Simulation summary

* ZnHgSSe (R3m): RPBE wavenumber of the lowest-lying optical phonon at the Brillouin zone centre (negative if imaginary) 36.31 cm-1
* ScMg2PO2 (I4/mmm): GGA-PBEsol wavenumber of the lowest-lying optical phonon at the Brillouin zone centre (negative if imaginary) -27.01 cm-1
* Y2Sc5N7 (C2/m): MACE-MPA-0 (machine-learned potential) wavenumber of the lowest-lying optical phonon at the Brillouin zone centre (negative if imaginary) 133.4 cm-1
* Ge2Y2Te5 (P-3m1), +1.5% biaxial strain in the (0001) plane, other dimensions held: rVV10 wavenumber of the lowest-lying optical phonon at the Brillouin zone centre (negative if imaginary) -58.95 cm-1
* Li2TaSbO6 (P4/m): GGA-PBE wavenumber of the lowest-lying optical phonon at the Brillouin zone centre (negative if imaginary) -183.9 cm-1
* CoSO4 (Cmcm), at 4.5 GPa: GGA-PBE (remark: doubtful) wavenumber of the lowest-lying optical phonon at the Brillouin zone centre (negative if imaginary) 100.2 cm-1
* HfVN2 (P-6m2): PET-OMAD-S (machine-learned potential) wavenumber of the lowest-lying optical phonon at the Brillouin zone centre (negative if imaginary) 168.7 cm-1
* LuScTa2O8 (P2): MACE-MPA-0 (machine-learned potential) wavenumber of the lowest-lying optical phonon at the Brillouin zone centre (negative if imaginary) 94.53 cm-1
* LiCuS (P63/mmc), +3% biaxial strain in the (0001) plane, other dimensions held: GGA-PBE wavenumber of the lowest-lying optical phonon at the Brillouin zone centre (negative if imaginary) 48.20 cm-1
* Ga2PAs (P3m1): GFN1-xTB (tight binding) wavenumber of the lowest-lying optical phonon at the Brillouin zone centre (negative if imaginary) 58.48 cm-1
* Sn2SSe (Pmn21): r2SCAN+rVV10 wavenumber of the lowest-lying optical phonon at the Brillouin zone centre (negative if imaginary) 37.21 cm-1
* aluminum diboride (P6/mmm), under biaxial strain of -4.5% in the (0001) plane: MACE-MPA-0 (machine-learned potential) wavenumber of the lowest-lying optical phonon at the Brillouin zone centre (negative if imaginary) 143.6 cm-1
* stishovite (silica), at 5 gigapascals: GGA-PBE wavenumber of the lowest-lying optical phonon at the Brillouin zone centre (negative if imaginary) 216.4 cm-1
* PtSnS2Se2 (P2/m): rev-vdW-DF2 wavenumber of the lowest-lying optical phonon at the Brillouin zone centre (negative if imaginary) 92.41 cm-1
* ZrSi3O8 (Cmmm), fixed GeSi3O8 cell: GGA-PBEsol wavenumber of the lowest-lying optical phonon at the Brillouin zone centre (negative if imaginary) -120.9 cm-1
* Ir2La2I (P63/mmc): PET-OMat-S (machine-learned potential) wavenumber of the lowest-lying optical phonon at the Brillouin zone centre (negative if imaginary) 19.01 cm-1